First-principles data

[r2SCAN meta-GGA] monoclinic cobalt platinum bromide (CoPtBr6) (C2/m, no. 12), spins alternating (010) planes: maximum atom-resolved spin moment = 2.565 μB
[PET-OMat-S (machine-learned potential)] rhombohedral cadmium tin selenide (CdSn4Se5) (R-3m, no. 166): mean atomic volume = 27.0 Å³/atom
[r2SCAN meta-GGA] NaFeAlH6 (P312), -0.75% biaxial strain in the (0001) plane (remark: doubtful): direction-averaged hole mass mh (harmonic mean) = 6.316 mₑ
[rev-vdW-DF2] Ga7AlTeSe7 (P3m1), +1% uniaxial strain along [1-100]: elastic strain energy = 0.576 meV/atom, axial stress under uniaxial loading (tensile positive) = 0.787 GPa
[r2SCAN meta-GGA] trigonal hafnium gallium arsenide (Hf6GaAs2) (P3, no. 143): electronic density of states near the Fermi level (within about 0.4 eV) = 0.353 states/eV per atom
[HSE06 hybrid DFT] CsSrCaO6Br (R3) (remark: doubtful: two programs disagree under PBEsol): enthalpy of formation = -1.24 eV/atom
[HSE06 hybrid DFT] monoclinic Pt2Ge2TeSe (P2_1, no. 4): calculated minimum vertical band gap = 1.095 eV
[HSE06 hybrid DFT] triclinic Cu2SnSiH12 (P-1, no. 2): calculated bandgap = 0.00 eV
[DFT (PBEsol)] YNiIn (P-62m), +1% biaxial strain in the (10-10) plane: calculated bandgap = 0.00 eV
[HSE06+BSE] monoclinic NaHSe (C2/m, no. 12): median optical transition energy = 5.257 eV
[DFT (PBEsol)] trigonal Nb2TiGeC4 (P3m1, no. 156): enthalpy of formation = 0.14 eV/atom
[OFR2] tetragonal Y-Pt-Ga-Sn compound Y4Pt4GaSn (P4/mbm, no. 127) (remark: doubtful: it includes the strain energy of another functional's geometry): enthalpy of formation = -1.11 eV/atom